* a-InZnO (In:Zn = 1:2), O atom (bonded to 1 In and 3 Zn; 3.29 Å from the defect) at an O vacancy with one H 2.9 Å away (charge -1; as H on metal; the missing O was bonded to 4 Zn; the metals nearest to the vacant site are Zn at 1.5 Å, Zn at 1.6 Å, Zn at 1.8 Å, Zn at 2.3 Å and Zn at 3.2 Å): HSE06 on r2SCAN geometries (remark: such values missed their lab check; a learned potential made the glass; it may ionize in a larger cell; metals trap two of the electrons, and in HSE06 such forms are almost never as stable as charge +1) C_Q(¹⁷O) 3.35 MHz
* beta-silicon nitride [P6_3/m, No. 176], Al_Si-V_N pair, 3-fold Si-coordinated N site, mean distance 1.73 Å, total magnetic moment 0 μB for q = +2 and 1 μB for q = +1: r²SCAN (remark: a lower electronic state was found; one charge is never the lowest (negative U); such energies were too low in their lab check) vertical emission energy for recombination of a conduction band electron with the defect in charge state +2 2.13 eV, vertical photoionisation energy for hole release from charge state +2 2.85 eV